HISS run on Cu4O3 (I41/amd), -1.6% biaxial strain in the (110) plane finished: magnetization M = 0.29 μB/atom
TPSS run on Mg₂Sc₂Ti (I4/mmm, No. 139), [001], [110] shear strain component = +0.75% finished: average DOS within approximately ±0.2 eV of the Fermi level = 0.833 states/eV per atom
DFT (LDA) run on Au₄Cu₃Hg (I4/mmm, No. 139) (remark: doubtful) finished: average DOS within approximately ±0.2 eV of the Fermi level = 0.335 states/eV per atom
vdW-DF-C09 run on HfNb₂MoC₄ (C2/m, No. 12), +0.75% [001] uniaxial strain finished: average DOS within approximately ±0.2 eV of the Fermi level = 0.422 states/eV per atom, E(ε) − E(0) = 0.811 meV per atom, uniaxial stress σ (positive in tension) = 3.060 GPa
r2SCAN+SOC run on Cu₂Pt (P-3m1, No. 164) finished: average DOS within approximately ±0.2 eV of the Fermi level = 0.337 states/eV per atom
OFR2 run on Fe2Ir5Ni2Si (P4/mmm) finished: mean atomic volume = 12.4 A^3/atom
r2SCAN+rVV10 run on GeAsS3 (C2/m), on the lattice of SiAsS3 finished: harmonic average of the effective mass of holes over crystal directions = 0.965 m_e, median energy of optical transitions = 4.292 eV
DFT-r2SCAN run on LiCe₂RuO₆ (C2/m, No. 12) (remark: doubtful: it includes the strain energy of another functional's geometry) finished: E_f = -2.76 eV per atom
DFT-PBEsol run on Mo₂IrAg₂Pt₃ (Pmm2, No. 25), -2% [001] uniaxial strain finished: average DOS within approximately ±0.2 eV of the Fermi level = 0.901 states/eV per atom, E(ε) − E(0) = 4.988 meV per atom, uniaxial stress σ (positive in tension) = -5.495 GPa
TM run on KH2OCl (Pmma) finished: E_f = -1.39 eV per atom
PBEsol+DMFT run on Ir₂Ni (P-3m1, No. 164), -0.75% isotropic strain within the (11-20) plane finished: maximum long-time d-shell magnetic moment in the paramagnetic phase = 0.149 μ_B, largest unscreened (instantaneous) d-shell local moment = 1.050 μ_B, quasiparticle mass renormalisation = 1.267
LDA (VWN)+SOC run on Sc₃Ir₂Zn (P4/mmm, No. 123) finished: calculated bandgap = 0.00 eV